Computed values

1. NbRh₃Cd₂ (space group P4/mmm): r2SCAN formation energy -0.3 eV per atom
2. CaMg₃SnN₄ (space group Cm): r2SCAN ⟨d⟩ from the Ca site to its 2 NNs 2.508 Å
3. YTl₂InCl₆ (space group R3): mBEEF CBM effective mass 2.76 m_0
4. Y3Zn2CdIn6 (space group C2/m), +2% uniaxial strain along [010], other dimensions held: PBEsol electronic density of states near the Fermi level (within about 0.4 eV) 0.370 states/eV per atom, strain energy E_s 3.260 meV per atom, uniaxial stress (tension positive) 2.319 GPa
5. Ti₄BN₃ (space group Pm3̄m), constrained to the Hf₄BN₃ lattice: PBEsol calculated bandgap energy 0.0 eV
6. InSbO₃ (space group R3m), at 3 GPa: DD-PBE0 calculated bandgap energy 5.2 eV
7. CrAu₈ (space group I4/mmm): r2SCAN formation energy 0.0 eV per atom
8. half-Heusler TaPtGa, +2% uniaxial strain parallel to [110]: MS2 calculated bandgap energy 0.9 eV
9. Th₂NBiO (space group P3m1): PBEsol (remark: without LO-TO splitting) highest Γ-point phonon frequency 475 cm-1
10. BaMgAsF (space group P4/nmm): HSE06 calculated bandgap energy 2.2 eV
11. Hf₂NbSb (space group P4/mmm): PET-OMat-S (machine-learned potential) formation energy -0.3 eV per atom
12. Sn₂TiSiO₆ (space group R3), constrained to the Sn₂HfSiO₆ lattice: rVV10 minimum optical phonon frequency ω_min at the Γ point (imaginary modes negative) 100.7 cm-1
13. Y2ZrInO (space group P4/mmm): MACE-MPA-0 (machine-learned potential) formation energy -1.4 eV per atom
14. B1 magnesium telluride: PBEsol formation energy -0.8 eV per atom; vs expt.: MgTe (wurtzite (B4), P63mc): formation enthalpy -208 kJ/mol (298 K)
15. Bi2O2Te (space group Fmmm): LDA cell volume per atom 19 Å3/atom
16. Pb₃ZnSn₂Te₆ (space group Amm2), constrained to the Pb₃CdSn₂Te₆ lattice: r2SCAN average nearest-neighbor distance 3.011 Å, ⟨d⟩ from the Zn site to its 6 NNs 3.052 Å
17. Ti₂Bi (space group I4/mmm), (100) plane strained biaxially by +2%: AM05 electronic density of states near the Fermi level (within about 0.2 eV) 1.292 states/eV per atom
18. Na₄BeAs₂ (space group R3̄m): GAM (remark: doubtful: it includes the strain energy of another functional's geometry) formation energy -0.1 eV per atom
19. CaAs₂O₆ (space group P3̄1m): r2SCAN cell volume per atom 11 Å3/atom
20. KInC₂O₆ (space group R3̄): HSE06 cell volume per atom 13 Å3/atom
21. AgMgCuSe2 (space group P2/c): rev-vdW-DF2 calculated minimum direct band gap 1.490 eV
22. LaSi₂Ge₃ (space group Imm2): PET-OMAD-S (machine-learned potential) formation energy -0.3 eV per atom
23. Ti₂Zn (space group P6₃/mmc): PBEsol electronic density of states near the Fermi level (within about 0.2 eV) 1.679 states/eV per atom, G_VRH 49.13 GPa, Young's modulus (Voigt–Reuss–Hill average) 130.0 GPa, C11 189.2 GPa, C12 123.9 GPa, C13 63.88 GPa
24. IrPt₂Cu (space group Pmmm): LDA formation energy 0.0 eV per atom